Computed values

Formula & System & Functional & Remark & Result \\
\hline
polar Pca2_1 Hf0.5Zr0.5O2(111) slab between the N faces of two WN(0001) electrodes shorted together & 6 cation planes thick, ordered alloy, NiAs-type WN strained to fit the film, abrupt single-domain model, polarization counted from cubic fluorite, at the interface that the polarization points toward & r²SCAN+rVV10 & not checked against measurements; an electrode reconstructed & areal density of contacts from the film's Zr to the electrode's N 8.8 per nm²; shortest length of contacts from the film's Zr to the electrode's N 2.30 Å; mean length of contacts from the film's Zr to the electrode's N 2.51 Å; areal density of contacts from the film's Zr to the electrode's W 8.8 per nm²; shortest length of contacts from the film's Zr to the electrode's W 3.35 Å; mean length of contacts from the film's Zr to the electrode's W 3.71 Å \\
polar o-phase (Pca21) Hf0.5Zr0.5O2(001) with NbN(110) top and bottom contacts shorted together & 8 cation planes thick, ordered alloy, rock-salt NbN strained to fit the film, abrupt single-domain model, polarization counted from cubic fluorite, at the interface that the polarization points away from & r²SCAN+rVV10 & not checked against measurements; the film reconstructed here & areal density of contacts from the film's Zr to the electrode's N 3.8 per nm²; shortest length of contacts from the film's Zr to the electrode's N 2.43 Å; mean length of contacts from the film's Zr to the electrode's N 2.60 Å; areal density of contacts from the film's Zr to the electrode's Nb 10.1 per nm²; shortest length of contacts from the film's Zr to the electrode's Nb 2.90 Å; mean length of contacts from the film's Zr to the electrode's Nb 3.44 Å \\